DFT results

* SrYAgTe2S [Cmcm]: r2SCAN+rVV10 average volume per atom 27.5 Å^3/atom
* ordered MgGa0.8Al0.2 [No. 123]: r2SCAN meta-GGA average volume per atom 18.5 Å^3/atom